DFT results

HSE12s predicts that a sheet of At (space group Cmce) (1 layer) has an ionization potential of 6.20 eV.
PBEsol gives a thin (100)-oriented layer of MgRuGa (about 10 Å thick (on the ordered crystal's own axes), with Al for the outermost Ga) a mean distance to the nearest neighbour of 2.578 Å, a height between the outermost atoms of 8.796 Å and a distance from a replaced site to the nearest atom of the rest of the film of 2.475 Å.
HSE06 gives Se on the Sb site in Cs2SnSb2 (space group C2/c) (1 in 12) a theoretical widest gap near the Fermi level of 0.576 eV, a theoretical gap between filled and empty levels of 0.576 eV, a net spin moment of the cell of 1 μB and a largest spin moment on one atom of 0.149 μB.
r²SCAN50 predicts that Hg on the In site in InSnVBr6 (space group P312) (1 in 6) (remark: doubtful) has a theoretical widest gap near the Fermi level of 2.306 eV and a theoretical gap between filled and empty levels of 2.306 eV.
r²SCAN gives Sc5In3C4S4 (space group Cm) a volume of 15.9 Å³/atom.
PBEsol+SOC predicts that the MnCo3 (100) surface (space group I4/mmm) (3.5 Å film) has a surface energy of 2.87 J/m2.
r²SCAN predicts that Cu2Zn3HgB2Se8 (space group C2) has a formation energy of -0.42 eV/atom.
HSE06 gives a neutral Al vacancy in Fe4AlSi3 (space group P4/mmm) (32-atom cell, from the pure elements) (remark: doubtful: it includes the strain energy of another functional's geometry) a formation energy of 4.04 eV.